First-principles data

- MgV2O3 [P-3m1]: r2SCAN+U formation energy per atom -2.43 eV per atom
- RuBe3 [I4/mmm], (114) surface: r2SCAN meta-GGA work function Φ 4.44 eV
- Zr2Ag5B2 [P-3m1]: r2SCAN meta-GGA formation energy per atom -0.31 eV per atom
- BaBeTe2 [C2/c]: r2SCAN meta-GGA formation energy per atom -1.17 eV per atom
- trifluoroborane (BF3) [P-1]: BSE on r2SCAN B K-edge linear dichroism 35.60 Mb
- Zr3TiN4 [I4/mmm], spin-orbit: if heavy: linear response in r2SCAN electron-phonon coupling constant 1.09
- InSbSe [Pm]: r2SCAN+rVV10 with the gap of HSE06, with independent particles largest principal refractive index at 1550 nm 3.04
- Mg4NiGa12 [Im-3m]: r2SCAN meta-GGA ρ_calc 5.63 g/cm³, energy relative to competing phases 90 meV atom⁻¹, cohesive energy 2.77 eV per atom, electronic density of states at the Fermi level N(EF) 0.29 per eV per atom